{"formula": "PtSn2HfS8", "sg": "No. 10", "xc": "SCAN+rVV10", "remark": "doubtful: it includes the strain energy of another functional's geometry", "ΔE_f [eV per atom]": -0.81}